titanium (P6_3/mmc, no. 194), isolated 5.1 nm thick (0001) slab, 22-layer slab by r²SCAN (remark: this method missed its lab check on elements' work functions; magnetic here, unlike the bulk, perhaps spuriously) -> workfunction ϕ 3.99 eV
carbon (Fd-3m, no. 227), tungsten substitutional (W_{C}), W relaxes away from the ideal site, net defect charge +2, phonon scattering by carriers not included by PBEsol (partly with r2SCAN force constants) + T-matrix and Boltzmann transport (remark: the same calculation in r2SCAN missed its lab check on dopants that give free carriers; from a small supercell, whose images affect the defect strongly) -> critical defect concentration for a 10% drop in κ_L at 300 K 7.1e+17 per cm³, critical defect concentration for a 50% drop in κ_L at 300 K 1.1e+19 per cm³
Al diffusion along the Σ19 (116)[1-10] symmetric tilt grain boundary in bcc Mo by GGA-PBEsol (remark: the same calculation in r2SCAN missed its lab check) -> substitutional Al energy relative to the most stable Al site there 0.00 eV, ΔE(Al_Mo–V_Mo) vs. the lowest-energy Al configuration there 0.78 eV, energy of interstitial or interstitialcy Al above the most favourable Al configuration there 0.23 eV
Ni(Me-amd)2 adsorbed on Al-terminated Ni2Al3(10-11), Me-amd: N,N'-dimethylacetamidinate by detailed balance with unit sticking on optB88-vdW//rev-vdW-DF2 (remark: the same calculation in rev-vdW-DF2 missed its lab check on binding energies; some starts fell apart, so it may be short-lived) -> log10 of the desorption rate constant in s⁻¹ at 200 °C -36.7, log10 of the desorption rate constant in s⁻¹ at 300 °C -26.6, log10 of the desorption rate constant in s⁻¹ at 400 °C -19.4
amorphous InZnO_x (In/Zn = 1/1), hydroxyl's O at an O vacancy holding two H (charge +2) by HSE06 ΔSCF on r2SCAN geometries (remark: a learned potential made the glass; some sites aren't minima in HSE06; some sites include a lasting rearrangement of the glass) -> dispersion (1 s.d.) of oxygen 1s core-level shifts among 7 sites 0.21 eV
amorphous In-Ga-Zn oxide (In:Ga:Zn = 1:4:1), O atom (bonded to 2 Ga and 1 Zn; to 1 In, 2 Ga and 1 Zn without the defect; 1.93 Å from the defect) at an O vacancy (charge +2; the missing O was bonded to 1 In and 3 Ga; nearest metals Ga at 2.1 Å, Ga at 2.2 Å, Ga at 2.3 Å, In at 2.5 Å and Ga at 3.1 Å) by r²SCAN (remark: such values missed their lab check; a learned potential made the glass; includes a lasting rearrangement of the glass) -> C_Q (e²qQ/h) of ¹⁷O 5.25 MHz, asymmetry η_Q of the quadrupole coupling tensor 0.52
amorphous InZnO_x (In/Zn = 5/1), In atom (bonded to 5 O; 3.91 Å from the defect) at an O vacancy with one H 2.8 Å away (charge -1; as H on metal; the missing O was bonded to 3 In; the metals nearest to the vacant site are In at 1.5 Å, In at 1.9 Å, In at 2.3 Å, In at 2.8 Å and In at 3.4 Å) by r²SCAN (remark: not checked against measurements; a learned potential made the glass; metals trap two of the electrons, and in HSE06 such forms are almost never as stable as charge +1; without the cell's charged background, about 0.2 eV higher per unit of positive charge; with the core hole its sign may differ) -> initial-state In 1s core-level binding energy shift relative to the In average in the defect-free film 0.13 eV, initial-state chemical shift of the In 1s XPS binding energy from the same atom's defect-free value 0.13 eV
(001) silicon with Hf0.5Zr0.5O2 over an interlayer of SiO2, Si atom (bonded to 1 O at 1.68 Å and 3 Si at 2.39 to 2.49 Å; 1.3 Å from the defect's centre; 0.3 Å into the Si from the Si/SiO2 interface at the channel's upper face) at an O vacancy (charge 0; 0.1 Å into the amorphous SiO2 from the Si/SiO2 interface at the channel's upper face) in a stack by HSE (remark: one small model of the interface) -> silicon partial atomic charge (IAO scheme, ground state) 0.56 e
amorphous GaZnO_x (Ga/Zn = 5/1), O atom (bonded to 3 Ga at 1.84 to 1.86 Å) (the higher in coupling of 2 such), quenched structure 6, no defects by r2SCAN with semicore states (remark: such values missed their lab check; a learned potential made the glass) -> C_Q (e²qQ/h) of ¹⁷O 6.15 MHz
clean Ir(111) surface, surface Ir atom (bonded to 9 Ir, and to W of the adsorbate; 0.1 Å above the adsorbate-free surface's top heavy atom) beside the adsorbed product of the step WCl5 → WCl4* + Cl*, coverage = 0.98/nm2 by r2SCAN ΔSCF on r2SCAN+rVV10 geometries (remark: its lab check passed, but had no case like this; the product may have lower forms) -> Ir 4f7/2 BE (vs. E_F, one-point calibration to experiment) 60.77 eV, Ir 4f7/2 BE shift from the substrate signal -0.04 eV, initial-state contribution to the substrate-referenced iridium 4f7/2 binding-energy shift -0.23 eV, core-hole screening contribution to the Ir 4f7/2 BE shift relative to the substrate signal 0.19 eV
amorphous In-Zn oxide (In:Zn = 1:2), O atom (bonded to 1 In and 3 Zn at 1.96 to 2.20 Å), defect-free, quenched sample 6 by r2SCAN with semicore states (remark: such values missed their lab check; a learned potential made the glass) -> C_Q (e²qQ/h) of ¹⁷O -2.19 MHz
monoclinic zirconium(IV) oxide, defect pair of a nitrogen atom occupying an oxygen lattice site and a carbon atom occupying an oxygen lattice site (N_{O}–C_{O}), charge +3, at a 3-fold site of O, C1 symmetry, local vibrational mode: the only one, mainly a stretch of N-C by r²SCAN (remark: its lab check passed, but had no case like this) -> harmonic vibrational frequency 2083 cm^-1, ν̃_harm (¹⁴N → ¹⁵N at the defect's N) 2051 cm^-1, vibrational frequency in the harmonic approximation with the defect's C labelled as ¹³C rather than ¹²C 2039 cm^-1